crystal & space group & method & result \\
\hline
orthorhombic ZnLiSbO4 & Imma, #74 & DFT-r2SCAN & largest principal effective mass of holes 43.29 m0; separation ΔE between the top valence band and the next lower band at the hole band edge 0.18 eV; smallest splitting between the lowest and next conduction bands near the conduction band minimum 2.32 eV; smallest separation ΔE_min to the next band for near-edge hole states 0.04 eV \\
chalcopyrite silver gallium selenide & - & r2SCAN+rVV10 & largest principal effective mass of holes 0.84 m0; separation ΔE between the top valence band and the next lower band at the hole band edge 0.27 eV; smallest splitting between the lowest and next conduction bands near the conduction band minimum 1.76 eV; smallest separation ΔE_min to the next band for near-edge hole states 0.20 eV; average effective mass of the heavier carrier 0.55 m0; contrast in directionality between electrons and holes 2.3 \\
TiGeTe6 & C2/m & r2SCAN+rVV10 & largest principal effective mass of holes 5.05 m0; separation ΔE between the top valence band and the next lower band at the hole band edge 0.37 eV; smallest splitting between the lowest and next conduction bands near the conduction band minimum 0.30 eV; smallest separation ΔE_min to the next band for near-edge hole states 0.16 eV; highest conduction- or valence-band effective mass m* in any direction 5.05 m0 \\
GaAlGeO5 & Cc & DFT-r2SCAN & largest principal effective mass of holes 5.02 m0; separation ΔE between the top valence band and the next lower band at the hole band edge 0.27 eV; smallest splitting between the lowest and next conduction bands near the conduction band minimum 2.61 eV; smallest separation ΔE_min to the next band for near-edge hole states 0.00 eV \\
barium monoferrite (Fe2BaS4) & I4/m, #87 & DFT-r2SCAN & largest principal effective mass of holes 5.37 m0; separation ΔE between the top valence band and the next lower band at the hole band edge 0.60 eV; smallest splitting between the lowest and next conduction bands near the conduction band minimum 0.06 eV; smallest separation ΔE_min to the next band for near-edge hole states 0.20 eV \\
rhombohedral copper chromium disulfide & R3m, #160 & r2SCAN+rVV10 & largest principal effective mass of holes 1.38 m0; separation ΔE between the top valence band and the next lower band at the hole band edge 0.00 eV; smallest splitting between the lowest and next conduction bands near the conduction band minimum 0.48 eV; smallest separation ΔE_min to the next band for near-edge hole states 0.00 eV \\
trigonal SnTl2As2Se6 & P-3, #147 & DFT-r2SCAN & largest principal effective mass of holes 1.49 m0; separation ΔE between the top valence band and the next lower band at the hole band edge 0.33 eV; smallest splitting between the lowest and next conduction bands near the conduction band minimum 1.10 eV; smallest separation ΔE_min to the next band for near-edge hole states 0.06 eV \\
rhombohedral CrNaSe2 & R-3m, #166 & DFT-r2SCAN & largest principal effective mass of holes 7.16 m0; separation ΔE between the top valence band and the next lower band at the hole band edge 0.00 eV; smallest splitting between the lowest and next conduction bands near the conduction band minimum 0.83 eV; smallest separation ΔE_min to the next band for near-edge hole states 0.00 eV \\
monoclinic bismuth tantalate & C2/c, #15 & DFT-r2SCAN & largest principal effective mass of holes 2.43 m0; separation ΔE between the top valence band and the next lower band at the hole band edge 0.74 eV; smallest splitting between the lowest and next conduction bands near the conduction band minimum 0.04 eV; smallest separation ΔE_min to the next band for near-edge hole states 0.53 eV; splitting between the spin-up and spin-down conduction band minima 0.00 eV; splitting between the spin-up and spin-down valence band maxima 0.00 eV \\
rhombohedral Bi2Au3K2Cs & R-3m, #166 & r2SCAN+rVV10 & largest principal effective mass of holes 0.53 m0; separation ΔE between the top valence band and the next lower band at the hole band edge 0.49 eV; smallest splitting between the lowest and next conduction bands near the conduction band minimum 0.77 eV; smallest separation ΔE_min to the next band for near-edge hole states 0.22 eV; average effective mass of the heavier carrier 0.35 m0; contrast in directionality between electrons and holes 10.5 \\
monoclinic Ag5LaBa2S6 & C2/m, #12 & DFT-r2SCAN & largest principal effective mass of holes 3.48 m0; separation ΔE between the top valence band and the next lower band at the hole band edge 0.39 eV; smallest splitting between the lowest and next conduction bands near the conduction band minimum 0.57 eV; smallest separation ΔE_min to the next band for near-edge hole states 0.23 eV \\
monoclinic SnNa2TeO6 & P2_1/c, #14 & DFT-r2SCAN & largest principal effective mass of holes 6.04 m0; separation ΔE between the top valence band and the next lower band at the hole band edge 0.01 eV; smallest splitting between the lowest and next conduction bands near the conduction band minimum 2.44 eV; smallest separation ΔE_min to the next band for near-edge hole states 0.00 eV; splitting between the spin-up and spin-down conduction band minima 0.00 eV; splitting between the spin-up and spin-down valence band maxima 0.00 eV \\
MgSb2O6 & P42/mnm & DFT-r2SCAN & largest principal effective mass of holes 1.94 m0; separation ΔE between the top valence band and the next lower band at the hole band edge 0.74 eV; smallest splitting between the lowest and next conduction bands near the conduction band minimum 1.97 eV; smallest separation ΔE_min to the next band for near-edge hole states 0.35 eV; splitting between the spin-up and spin-down conduction band minima 0.00 eV; splitting between the spin-up and spin-down valence band maxima 0.00 eV \\
orthorhombic Sr3P4 & Fdd2, #43 & DFT-r2SCAN & largest principal effective mass of holes 2.367 m0; separation ΔE between the top valence band and the next lower band at the hole band edge 0.26 eV; conduction-band complexity factor 1.3 \\
tetragonal MnCd2MgTe4 & I-42m, #121 & r2SCAN+rVV10 & largest principal effective mass of holes 2.31 m0; separation ΔE between the top valence band and the next lower band at the hole band edge 0.00 eV; smallest splitting between the lowest and next conduction bands near the conduction band minimum 0.21 eV; smallest separation ΔE_min to the next band for near-edge hole states 0.00 eV \\
anti-Ruddlesden-Popper Sr4Sb2O & I4/mmm & DFT-r2SCAN & largest principal effective mass of holes 1.68 m0; separation ΔE between the top valence band and the next lower band at the hole band edge 0.00 eV; smallest splitting between the lowest and next conduction bands near the conduction band minimum 0.43 eV; smallest separation ΔE_min to the next band for near-edge hole states 0.00 eV; splitting between the spin-up and spin-down conduction band minima 0.00 eV; splitting between the spin-up and spin-down valence band maxima 0.00 eV \\
monoclinic Si7PH7 & Pm, #6 & r2SCAN+rVV10 & largest principal effective mass of holes 22.71 m0; separation ΔE between the top valence band and the next lower band at the hole band edge 0.20 eV; smallest splitting between the lowest and next conduction bands near the conduction band minimum 0.62 eV; smallest separation ΔE_min to the next band for near-edge hole states 0.13 eV; splitting between the spin-up and spin-down conduction band minima 0.00 eV; splitting between the spin-up and spin-down valence band maxima 0.00 eV \\
rhombohedral CaTl2O2 & R-3m, #166 & r2SCAN+rVV10 & largest principal effective mass of holes 1.12 m0; separation ΔE between the top valence band and the next lower band at the hole band edge 1.23 eV; smallest splitting between the lowest and next conduction bands near the conduction band minimum 0.50 eV; smallest separation ΔE_min to the next band for near-edge hole states 0.88 eV; splitting between the spin-up and spin-down conduction band minima 0.00 eV; splitting between the spin-up and spin-down valence band maxima 0.00 eV \\
Li3Cu3V2Se8 & R3m & DFT-r2SCAN & largest principal effective mass of holes 2.655 m0; separation ΔE between the top valence band and the next lower band at the hole band edge 0.00 eV; conduction-band complexity factor 2.6 \\
orthorhombic SbSeCl & Pnma, #62 & DFT-r2SCAN & largest principal effective mass of holes 1.85 m0; density of states effective mass of holes mdh 1.56 m0; separation ΔE between the top valence band and the next lower band at the hole band edge 0.60 eV; smallest separation ΔE_min to the next band for near-edge hole states 0.26 eV \\
tetragonal GaInCdTe4 & I-4, #82 & r2SCAN+rVV10 & largest principal effective mass of holes 0.58 m0; separation ΔE between the top valence band and the next lower band at the hole band edge 0.00 eV; smallest splitting between the lowest and next conduction bands near the conduction band minimum 1.18 eV; smallest separation ΔE_min to the next band for near-edge hole states 0.00 eV; splitting between the spin-up and spin-down conduction band minima 0.00 eV; splitting between the spin-up and spin-down valence band maxima 0.00 eV \\
tetragonal AgLaO2 & I4_1/amd, #141 & DFT-r2SCAN & largest principal effective mass of holes 16.46 m0; separation ΔE between the top valence band and the next lower band at the hole band edge 0.18 eV; smallest splitting between the lowest and next conduction bands near the conduction band minimum 2.74 eV; smallest separation ΔE_min to the next band for near-edge hole states 0.00 eV \\
tetragonal Mn2ThSiAs4 & I-42m, #121 & DFT-r2SCAN & largest principal effective mass of holes 0.62 m0; separation ΔE between the top valence band and the next lower band at the hole band edge 0.71 eV; smallest splitting between the lowest and next conduction bands near the conduction band minimum 0.41 eV; smallest separation ΔE_min to the next band for near-edge hole states 0.14 eV \\
Na2BaSbH & P4/mmm & r2SCAN+rVV10 & largest principal effective mass of holes 2.72 m0; separation ΔE between the top valence band and the next lower band at the hole band edge 0.00 eV; smallest splitting between the lowest and next conduction bands near the conduction band minimum 0.00 eV; smallest separation ΔE_min to the next band for near-edge hole states 0.00 eV; splitting between the spin-up and spin-down conduction band minima 0.00 eV; splitting between the spin-up and spin-down valence band maxima 0.00 eV \\